First-principles data

Formula & Symmetry & Theory & Theoretical minimum direct band gap (G0W0+SOC) [eV] & Theoretical energy of the minimum direct gap above E$_{g}$ in G₀W₀ with SO coupling [eV] \\
\hline
monoclinic OsSbSe & P2$_{1}$/c & G0W0@r2SCAN (with r2SCAN's spin-orbit coupling added) & 1.54 & 0.17 \\
orthorhombic SiNBr & Pca2$_{1}$ & G0W0@r2SCAN (with r2SCAN's spin-orbit coupling added) & 6.91 & 0.00 \\
rhombohedral NaSbTe$_{2}$ & R$\bar{3}$m & G0W0@r2SCAN (with r2SCAN's spin-orbit coupling added) & 1.29 & 0.19 \\
Rb3SbTe3Se & R3m & G0W0@r2SCAN (with r2SCAN's spin-orbit coupling added) & 2.03 & 0.00 \\
Sc2SnS4 & Pnma & G0W0@r2SCAN (with r2SCAN's spin-orbit coupling added) & 2.28 & 0.32 \\
monoclinic CsBi$_{2}$VO$_{6}$ & Cc & G0W0@r2SCAN (with r2SCAN's spin-orbit coupling added) & 4.57 & 0.09 \\
AlN & P42/mnm & G0W0@r2SCAN & 6.00 & 0.00 \\
orthorhombic Cd$_{2}$TeSe & Pmc2$_{1}$ & G0W0@r2SCAN (with r2SCAN's spin-orbit coupling added) & 1.49 & 0.00 \\
tetragonal In$_{2}$TeSe$_{2}$ & I4$_{1}$md & G0W0@r2SCAN (with r2SCAN's spin-orbit coupling added) & 2.49 & 0.00 \\
monoclinic SnGeSeS & P2$_{1}$/m & G0W0@r2SCAN (with r2SCAN's spin-orbit coupling added) & 1.66 & 0.21 \\
triclinic HgTaF$_{6}$ & P$\bar{1}$ & G0W0@r2SCAN (with r2SCAN's spin-orbit coupling added) & 6.61 & 0.07 \\
monoclinic bismuth vanadate & P2$_{1}$/m & G0W0@r2SCAN (with r2SCAN's spin-orbit coupling added) & 3.85 & 0.23 \\
orthorhombic BCNF$_{4}$ & Pnma & G0W0@r2SCAN & 12.62 & 0.03 \\
orthorhombic Ba$_{2}$Bi$_{2}$O$_{7}$ & Imma & G0W0@r2SCAN (with r2SCAN's spin-orbit coupling added) & 1.99 & 0.26 \\
Ga2Se2S & Cc & G0W0@r2SCAN (with r2SCAN's spin-orbit coupling added) & 3.02 & 0.00 \\
rhombohedral bismuth sulfide & R$\bar{3}$m & G0W0@r2SCAN (with r2SCAN's spin-orbit coupling added) & 0.66 & 0.00 \\